{"compound": "MgTi4O8", "space_group": "F-43m", "method": "HISS", "calculated bandgap energy [eV]": 0.00}
{"compound": "(110)-oriented ScHf4Rh5 surface", "space_group": "P4/mmm", "system": "6.9 Å film", "method": "DFT (PBEsol)", "calculated bandgap energy [eV]": 0.00}
{"compound": "KOsOBr4", "space_group": "C2/m", "system": "isolated sheet, 2 layers", "method": "HSE06+D3(BJ)", "calculated bandgap energy [eV]": 0.00}
{"compound": "(11-20)-oriented Pb2CdSe2Te surface", "space_group": "P-3m1", "system": "8.6 Å film", "method": "r2SCAN meta-GGA", "calculated bandgap energy [eV]": 1.45}
{"compound": "AgCuO2", "space_group": "P21/c", "system": "(010) surface, 4.9 Å film", "method": "r2SCAN+D4+SOC", "calculated bandgap energy [eV]": 0.00}
{"compound": "MgPt2In", "space_group": "I4/mmm", "method": "HSE06 hybrid DFT", "calculated bandgap energy [eV]": 0.00}
{"compound": "Sc5PtAu4", "space_group": "P4/mmm", "system": "(101) surface, 13.2 Å film", "method": "SG4", "calculated bandgap energy [eV]": 0.00}
{"compound": "SnZn2HgS4", "space_group": "P-42m", "method": "r2SCAN meta-GGA", "remark": "doubtful: the gap is so narrow that the bands may be crossed or inverted", "calculated bandgap energy [eV]": 0.08}